DFT results

formula  symmetry  case  functional  remark  work function Φ [eV]  measured
Mg2InN  R-3m  (11-20) facet, 6.4 Å film  HSE06  -  3.63  -
Mg2Sc2Pd  I4/mmm  (110) facet, 6.9 Å film  r2SCAN  -  3.45  -
VSe5  -  Nb-for-vanadium substitution in a sheet, 1 in 6  HISS  doubtful: this k-mesh is coarse for a metal  4.52  -
paramontroseite VO2  -  (100) facet, 4.6 Å film  PBEsol  -  5.45  VO2 (P21/c): work function 4.81 eV
Ti6NiAs2  -  slab model of the (10-10) surface, about 12 Å thick (on the ordered crystal's own axes)  HSE06  doubtful  3.67  -
YHf2Rh3  P4/mmm  (110) facet, 9.1 Å film  HISS  -  3.92  -
TiMn2Ga3  Cmmm  (100) surface, 7.6 Å film  PBEsol  doubtful  4.37  -
Ta3Nb2Fe  Cmmm  (100) facet, 9.0 Å film  r2SCAN  -  4.56  -
Co2Pt2Ni3  R3m  (11-20) facet, 3.9 Å film  r2SCAN  -  4.68  -
Au4GeBi2  P2_1/m  (010) facet, 9.2 Å film  HSE06  -  4.59  -
NbIr2Cu  -  (100) film, about 8 Å thick ({110} on the underlying tetragonal axes), with Ag for the outermost Cu  rev-vdW-DF2  -  4.93  -
NiAgCu2  R3m  (11-20) facet, 7.9 Å film  HISS  doubtful  4.16  -
Zr2Rh2Au  P4/mbm  (100) facet, 11.0 Å film  rev-vdW-DF2  doubtful: the cells may differ in a second way, such as a distortion that only some of them made, so their differences needn't come from the stated change  4.01  -
La5P4S  I4/mmm  (100) facet, 8.4 Å film  r2SCAN  -  2.59  -
Zr2PdH2  I4/mmm  (100) facet, 6.3 Å film  r2SCAN+D3(BJ)-ATM  -  3.95  -
HfTaCN  P3m1  (11-20) facet, 6.2 Å film  HSE06  -  3.85  -